TiVNbN<sub>3</sub> (space group P3m1) by PBEsol (remark: doubtful) => DOS within ~0.2 eV of E<sub>F</sub> 0.556 states/eV per atom
MoCu8 (space group I4/mmm) by PBEsol => DOS within ~0.2 eV of E<sub>F</sub> 0.495 states/eV per atom
Zr<sub>2</sub>V<sub>2</sub>C<sub>3</sub>N (space group R-3m) by r2SCAN => DOS within ~0.2 eV of E<sub>F</sub> 0.511 states/eV per atom
MnNbO3 (space group R-3c), spins alternating (0001) planes by BEEF-vdW => DOS within ~0.2 eV of E<sub>F</sub> 0.671 states/eV per atom, highest spin magnetic moment among all atomic sites 4.334 Bohr magnetons
Re3Fe3Ga2 (space group Pmmm) by r2SCAN-L => DOS within ~0.2 eV of E<sub>F</sub> 0.718 states/eV per atom, spin polarisation near the Fermi level -0.95 %, highest spin magnetic moment among all atomic sites 2.474 Bohr magnetons
VNi<sub>3</sub> (space group P6<sub>3</sub>/mmc), in the unit cell of NbNi<sub>3</sub> by LAK => DOS within ~0.2 eV of E<sub>F</sub> 0.845 states/eV per atom
Hf<sub>3</sub>SiO (space group Cmcm) by MS-B86bl => DOS within ~0.2 eV of E<sub>F</sub> 0.281 states/eV per atom
SiTe (space group P63mc) by LDA => DOS within ~0.2 eV of E<sub>F</sub> 0.490 states/eV per atom, average Fermi velocity 3.524 10⁵ m/s, relative energy E<sub>rel</sub> (reference: Cmc21 structure) 374.4 meV atom⁻¹
V<sub>2</sub>MoTe<sub>6</sub> (space group C2/m) by r2SCAN+rVV10 (remark: doubtful) => DOS within ~0.2 eV of E<sub>F</sub> 0.349 states/eV per atom
Sr3MoSe6 (space group C2/m) by r2SCAN (remark: doubtful: a missing or small moment may come from starting with too little spin, or none) => DOS within ~0.2 eV of E<sub>F</sub> 0.566 states/eV per atom
PtNi<sub>2</sub>Ga (space group I-4m2) by r2SCAN+rVV10 => DOS within ~0.2 eV of E<sub>F</sub> 1.268 states/eV per atom, average Fermi velocity 2.170 10⁵ m/s
CoPt<sub>3</sub> (space group P4/nmm) by MS0 => DOS within ~0.2 eV of E<sub>F</sub> 1.357 states/eV per atom, spin polarisation near the Fermi level -20.97 %, highest spin magnetic moment among all atomic sites 2.044 Bohr magnetons; vs lab value: CoPt3 (L1_2 ordered, Pm-3m): ordered moment = 1.64 μB (for Co, bulk, chemically ordered, polarized neutron scattering)
L10 AuCu (space group P4/mmm) by r2SCAN => DOS within ~0.2 eV of E<sub>F</sub> 0.284 states/eV per atom, average Fermi velocity 9.890 10⁵ m/s
LaFeIrGa<sub>2</sub> (space group I-4m2) by MS-PBEl => DOS within ~0.2 eV of E<sub>F</sub> 0.521 states/eV per atom, spin polarisation near the Fermi level 10.34 %, highest spin magnetic moment among all atomic sites 2.627 Bohr magnetons
Au3Ge (space group Pm-3m) by HSE06 => DOS within ~0.2 eV of E<sub>F</sub> 0.254 states/eV per atom, average Fermi velocity 11.11 10⁵ m/s
ZrPo (space group P63/mmc), +0.5% uniaxial strain along [1-100] by MS1 => DOS within ~0.2 eV of E<sub>F</sub> 0.308 states/eV per atom, energy difference ΔE with respect to the unstrained lattice 0.153 meV atom⁻¹, stress along the uniaxial loading direction (positive for tension) 0.421 GPa
Sn<sub>3</sub>Si<sub>6</sub>C (space group Imm2) by HSE06 (remark: doubtful: the k-mesh, or the interpolation on it, may be too coarse) => DOS within ~0.2 eV of E<sub>F</sub> 0.081 states/eV per atom
V<sub>2</sub>Pt<sub>3</sub> (space group Immm) by PBEsol => DOS within ~0.2 eV of E<sub>F</sub> 0.816 states/eV per atom
Zr<sub>3</sub>NiO (space group Cmcm), +2.25% equibiaxial strain in (010), other strain components zero by r2SCAN (remark: doubtful: the average over energy may be far from the value at the Fermi level itself, and can even change the other way) => DOS within ~0.2 eV of E<sub>F</sub> 0.679 states/eV per atom
Pt<sub>5</sub>Ag (space group P4/mmm) by WC => DOS within ~0.2 eV of E<sub>F</sub> 1.464 states/eV per atom
V<sub>4</sub>Mn (space group I4/m) by OFR2 => DOS within ~0.2 eV of E<sub>F</sub> 1.089 states/eV per atom
Ti<sub>3</sub>Sn (space group Pmmn) by MS-B86bl => DOS within ~0.2 eV of E<sub>F</sub> 1.082 states/eV per atom
Y<sub>3</sub>IrAl<sub>3</sub>SnGe (space group P-6), uniaxial [11-20] strain of -0.75% by r2SCAN => DOS within ~0.2 eV of E<sub>F</sub> 0.246 states/eV per atom, energy difference ΔE with respect to the unstrained lattice 0.472 meV atom⁻¹, stress along the uniaxial loading direction (positive for tension) -0.973 GPa
WV<sub>3</sub>C<sub>2</sub>N<sub>2</sub> (space group P-6m2), in the unit cell of CrV<sub>3</sub>C<sub>2</sub>N<sub>2</sub> by r2SCAN => DOS within ~0.2 eV of E<sub>F</sub> 0.766 states/eV per atom